Calculated properties

## Al3 Br2 Hg3 I1 S3 (P31m)
HSE03 results
remark: doubtful: it includes the strain energy of another functional's geometry
ΔE$_{mix}$ vs. P3m1 HgAlSBr and P3m1 HgAlSI: 1.738 meV atom⁻¹

## Hg3Al3S3I2Br (P31m)
HSE06 hybrid DFT results
remark: doubtful: it includes the strain energy of another functional's geometry
ΔE$_{mix}$ vs. P3m1 HgAlSBr and P3m1 HgAlSI: -2.211 meV atom⁻¹